Calculated properties

formula & space group & system & functional & remark & result \\
\hline
pristine Ru(0001) & - & reaction nPrCOOH → C4H7O2* + H* (by C-H scission; nPrCOOH = butanoic acid), 1.01 nm² surface unit cell, gas-phase pressure of 10 Pa & transition-state theory on rev-vdW-DF2//r²SCAN+rVV10 & this method missed its lab check on sticking probabilities; assumes that the H is carried off & log10(net TOF / s⁻¹) at 150 °C, without competing reactions 4.4; log10(net TOF / s⁻¹) at 250 °C, without competing reactions 4.4; log10(net TOF / s⁻¹) at 350 °C, without competing reactions 4.3; log10(net TOF / s⁻¹) at 450 °C, without competing reactions 4.0 \\
clean NiSi(010) surface (indexed in Pnma with b as the shortest axis) & - & I atom (bonded to Si of the surface) of reacted HI (split into I (on Si) and H (on Si)), coverage 0.89 × 10¹⁴ cm⁻² & RPBE ΔSCF on r²SCAN+rVV10 geometries & not checked against measurements; the thin slab distorts; the surface is metastable, as it has a lower form; other products may be lower & I 3d5/2 core-level shift (CLS) from I bound to H in gas-phase HI after conversion to the vacuum scale by adding the adsorbate-free surface's work function -3.76 eV \\
beta-Si3N4 & P63/m & Rh on Si's site, charge +1, atom: Si with 4 N at 1.71 to 1.75 Å, 2.9 Å from the defect & HSE06 ΔSCF on r²SCAN geometries & such values missed their lab check; the frozen core may make Si's shifts 10 to 20% too large & Si 2p core-electron binding energy shift (ΔCEBE) relative to the pristine lattice 0.69 eV \\
gaseous methyl isocyanide (CNMe) & - & N atom (bonded to 2 C), free molecule & r²SCAN+rVV10 & - & distance from N to its nearest bonded C neighbour 1.17 Å; longest N-C bond distance 1.41 Å \\
a-Al2O3 (7.2 OH/nm²) & - & reaction O-H* + MoO2Cl2 → O-MoO2Cl* + HCl at a full inhibitor layer of (diethylamino)trimethylsilane (bound by SiMe3(NEt2) + H* → SiC3H9* + C4H11N; 2.7 per nm²), less one molecule per cell,, 1.11 nm² periodic slab model & r²SCAN+rVV10 & one patch of a glass that a learned potential made; the slab has a lower form & Bader charge on the reacting O atom in the transition state -1.33 e; Bader charge on the reacting H atom in the transition state 0.49 e; Bader charge on the reacting Mo atom in the transition state 2.56 e; Bader charge on the reacting Cl atom in the transition state -0.53 e \\
amorphous In-Ga-Zn oxide (In:Ga:Zn = 1:3:2) & - & Ga atom (with a share of the trapped electrons; neighbours O at 1.89, 1.90 and 1.96 Å; nearest metal Ga at 2.49 Å; 2.37 Å from the defect) at interstitial H (charge -1; as a hydroxyl; nearest metals Zn at 2.3 Å, Ga at 2.4 Å, Ga at 2.4 Å, In at 2.8 Å and In at 3.2 Å) & r²SCAN ΔSCF & not checked against measurements; a learned potential made the glass; metals trap two of the electrons, and in HSE06 such forms are almost never as stable as charge +1; includes a lasting rearrangement of the glass; without the cell's charged background, about 0.2 eV higher per unit of positive charge & Ga 2p core-level binding energy shift relative to the Ga average in the defect-free film 0.05 eV \\
methylated amorphous SiO2 as a model for SiOCH, with 2.8 Si–CH3 nm⁻² and 1.4 OH nm⁻² & - & reaction O-[C3H9Si]* + Ru(EtCp)2 → O-Ru(EtCp)* + [C3H9Si]EtCp (Ru(EtCp)2 = bis(ethylcyclopentadienyl)ruthenium) at a full inhibitor layer of (dimethylamino)trimethylsilane (bound by SiMe3(NMe2) + H* → SiC3H9* + C2H7N; 0.7 per nm²), 1.45 nm² periodic slab model & rev-vdW-DF2//r²SCAN+rVV10 & not checked against measurements; a higher saddle may lie on the way; from a constrained structure, not a true saddle; one patch of a glass that a learned potential made; the slab may have a lower form & apparent barrier (transition state vs. separated reactants) 3.10 eV; activation barrier from the adsorbed state 3.77 eV \\
substitutional fluorine impurity (F_O) in amorphous In-Ga-Zn-O of composition In:Ga:Zn = 3:1:1 & - & at an O position whose bonds to In were 2.12, 2.24, 2.34 and 2.37 Å long before the defect was created & DFT-r2SCAN & a learned potential made the glass; not checked against measurements; one site in one model; a lower form of another sort isn't counted & energy of the oxygen vacancy filling reaction with half a molecule of F2 (defect charge 0 unfilled and +1 filled, Fermi level at the conduction band minimum, negative if favoured) -5.02 eV; energy of the oxygen vacancy filling reaction with half a molecule of F2 (defect charge +2 unfilled and +1 filled, Fermi level at the conduction band minimum, negative if favoured) -3.77 eV \\
the reaction CoH(PF3)* → CoH* + PF3* on Co(0001) & - & - & harmonic transition-state theory on r²SCAN+rVV10//rev-vdW-DF2 & the same calculation in rev-vdW-DF2 missed its lab check on barriers; a ligand is bound by another atom than usual & log10 of the forward rate constant in s⁻¹ at 200 °C 5.8; log10 of the forward rate constant in s⁻¹ at 300 °C 7.0; log10 of the forward rate constant in s⁻¹ at 400 °C 7.9 \\
InGaZnO4 (amorphous, low density, 5.53 g/cm³) & - & In atom (bonded to 6 O; to 5 O without the defect; 3.83 Å from the defect) at interstitial H (charge -1; as H on metal; nearest metals Ga at 1.7 Å, Zn at 1.8 Å, Zn at 2.1 Å, Zn at 3.3 Å and Ga at 3.7 Å) & LAK on r²SCAN geometries & such values missed their lab check, which had only other elements; a learned potential made the glass; usually not the lowest form at this charge; includes a lasting rearrangement of the glass; the sign means little, as η is near 1 & indium-115 quadrupolar coupling C_Q -239 MHz \\
Cu & Fm-3m & step edge parallel to [1-12] between (110) terraces, 1 ML high, unreconstructed & RPBE on rescaled PBEsol geometries & not checked against measurements; not resolved from the numerical error & step-step interaction coefficient A (energy per unit length A/w², terrace width w) 5 meV Å \\
two-atom system of uncharged Br and Sn in free space & - & lowest potential curve found, separated-atom asymptote set to zero & scalar-relativistic ωB97M-V & not checked against measurements & interaction energy ΔE_int at 0.3 Å 10416.0 eV; interaction energy ΔE_int at 0.35 Å 7076.1 eV; interaction energy ΔE_int at 0.4 Å 4998.4 eV; interaction energy ΔE_int at 0.45 Å 3518.5 eV; interaction energy ΔE_int at 0.5 Å 2545.9 eV; interaction energy ΔE_int at 0.6 Å 1444.0 eV \\
amorphous Ga-Zn oxide (Ga:Zn = 1:1) & - & O atom (neighbours Ga at 1.87 Å (which has 4 O), Ga at 1.96 Å (3 O), Zn at 2.05 Å (4 O), Zn at 2.08 Å (4 O); 2.88 Å from the defect) at an O vacancy (charge +1; the missing O was bonded to 1 Ga and 2 Zn; nearest metals Ga at 1.7 Å, Zn at 2.0 Å, Zn at 2.1 Å, Zn at 2.9 Å and Zn at 3.8 Å) & HSE06 on r²SCAN geometries & a learned potential made the glass; this form is never the stable one in HSE06 & N_s↑ − N_s↓ in the atom's PAW sphere 0.004 electrons; p-projected spin density integrated over the atomic PAW sphere 0.039 electrons \\
CaF2 & Fm-3m & Mo-for-Ca substitution & DD-RSH-CAM & this charge state isn't settled & nearest-neighbour distance d_NN of Mo (neighbour: F), charge +4 1.85 Å; Mo off-site displacement, q = +4 0.02 Å; nearest-neighbour distance d_NN of Mo (neighbour: F), charge +3 1.94 Å; Mo off-site displacement, q = +3 0.02 Å; nearest-neighbour distance d_NN of Mo (neighbour: F), charge +2 2.06 Å; Mo off-site displacement, q = +2 0.00 Å \\
bare MgO(100) surface & - & reaction Mg* + 2 HCl(g) + 2 CO(g) → Mg vacancy holding 2 H + MgCl2(CO)2(g) at a top Mg atom (originally bonded to 5 O), in-plane supercell area: 1.41 nm2 & HSE06-D3(BJ)//r²SCAN+rVV10 & not checked against measurements & overall reaction energy per removed atom 0.41 eV \\
reaction Ir(CH2CHCHCH2)(Cp)* → Ir(CH2CHCHCH2)* + (Cp)* on Ir(111) & - & - & RPBE//rev-vdW-DF2 & the saddle is mainly another motion than the bond's breaking; the reactant is unbound in this method, so this means little & barrier height from the adsorbed reactant to the transition state 1.21 eV \\